{"compound": "Ni8Li", "space_group": "I4/mmm", "method": "PBEsol+SOC", "net moment [μB per atom]": 0.5}
{"compound": "VCo₅Cu₂ intermetallic", "space_group": "I4/mmm, tetragonal", "method": "PBEsol", "remark": "doubtful", "net moment [μB per atom]": 0.6}
{"compound": "Pt₃Ni₂ intermetallic", "space_group": "P-1, triclinic", "system": "ferromagnetically ordered", "method": "vdW-DF2", "net moment [μB per atom]": 0.4}
{"compound": "Ti₂Cu₃ intermetallic", "space_group": "P4/nmm, tetragonal", "method": "LDA", "net moment [μB per atom]": 0.0}